Q: What does PBEsol give for monoclinic AgLa4S7 (C2/m)?
A: The DOS within ~0.4 eV of EF is 0.059 states/eV per atom.

Q: What does r²SCAN give for Pb2GeSiP4 (I-4)?
A: The cell volume per atom is 23.2 Å^3/atom.

Q: What does HISS give for tetragonal RhCo2Fe (I-4m2)?
A: The calculated band gap is 0.00 eV.

Task: estimate the r²SCAN result for tetragonal CuUBa2O6 (I4/m).
Answer: largest on-site spin moment 0.646 Bohr magnetons

Q: What does PBEsol give for rhombohedral Al5Ga2P4As3 (R3m)?
A: The cell volume per atom is 21.4 Å^3/atom.

Q: What does HSEsol give for rhombohedral C3H12GaN (R3m)?
A: The calculated band gap is 6.68 eV.

Task: estimate the HSE06+BSE result for Pb2ZnF6 (I4/mmm) (on the lattice of Ba2ZnF6).
Answer: median of the energy distribution of optical transitions 7.719 eV

Q: What does PBEsol give for rhombohedral CoLa2SrBaTe2O12 (R3)?
A: The calculated band gap is 0.27 eV.